First-principles data

DFT-LDA gives InB7N8 [Cmm2] a me* of 0.74 m0.